DFT results

Q: What does rev-vdW-DF2 give for the reaction AlFI* → AlF* + I* on Al-terminated Ni2Al3(10-11)?
A: The transition-state Al–I bond length for the bond being broken is 3.02 angstrom, the magnitude of the TS imaginary frequency with the slab atoms held fixed is 7 1/cm, the total net Bader charge of the adsorbed species in the TS geometry is -0.98 e and the zero-point energy correction to the forward activation energy is -0.01 eV.

Task: estimate the rev-vdW-DF2 result for the reaction AlClI2* → AlClI* + I* on Al-terminated D023-ZrAl3(110) (remark: the saddle is mainly another motion than the bond's breaking).
Answer: transition-state Al–I bond length for the bond being broken 2.88 angstrom, magnitude of the TS imaginary frequency with the slab atoms held fixed 11 1/cm, total net Bader charge of the adsorbed species in the TS geometry -1.21 e and zero-point energy correction to the forward activation energy 0.00 eV